Formula	Space group	System	Method	Remark	Result
tetragonal BaTiO$_3$	-	strontium atom occupying a titanium lattice site	DD-RSH-CAM	the perfect host is probably unstable at 0 K	d$_{NN}$(Sr–O) at q = 0 2.28 Å; off-centre displacement of the Sr atom at charge 0 0.21 Å; d$_{NN}$(Sr–O) at q = -2 2.27 Å; off-centre displacement of the Sr atom at charge -2 0.08 Å
ferroelectric LiNbO3	R3c	Sr on Li's site	DD-RSH-CAM	-	d$_{NN}$(Sr–O) at q = +1 2.29 Å; off-centre displacement of the Sr atom at charge +1 0.46 Å; d$_{NN}$(Sr–O) at q = 0 2.29 Å; off-centre displacement of the Sr atom at charge 0 0.42 Å